{"compound": "the gas-phase dissociative electron attachment e⁻ + SiCl3(NEtMe) → SiCl2(NEtMe)⁻ + Cl", "method": "CCSD(T)//ωB97X-D3(BJ)", "remark": "not checked against measurements", "thermochemical threshold energy at 0 K [eV]": 2.44}
{"compound": "rock salt ZnO with Se on 8.33% of the anion sites", "system": "stress-free, Zn48O44Se4 cell", "method": "r2SCAN+rVV10", "effective coordination number of Zn": 5.0, "mean bond length of Zn [Å]": 2.109, "effective coordination number of O": 5.3, "mean bond length of O [Å]": 2.105, "effective coordination number of Se": 5.6, "mean bond length of Se [Å]": 2.494}
{"compound": "aqueous oxidation of the Si-Si bond of SiH(OSiH3)(SiH3)-SiH3 (a cluster model of silicon's native oxide) by ClO⁻", "system": "one-step oxidation pathway at c_etchant = 1 M, model with 3 additional explicit H₂O", "method": "r2SCAN-D4/SMD//B3LYP-D4", "remark": "this method missed its lab check", "Gibbs energy of the reactant complex relative to the separated reactants (25 °C) [kJ/mol]": 33.7, "Gibbs energy of the transition state relative to the separated reactants (2 Si-O bonds form, Si-Si breaks and O-Cl breaks, 25 °C) [kJ/mol]": 41.9, "Gibbs energy of the product complex relative to the separated reactants (25 °C) [kJ/mol]": -456.6}
{"compound": "Ca single atom + V_S(top) + V_S(bottom), nearest pair, in free-standing 1T-SnS2 monolayer", "system": "at its adsorption site", "method": "r2SCAN+rVV10", "remark": "this method missed its lab check", "distance from the sheet's mid-plane [Å]": 3.16}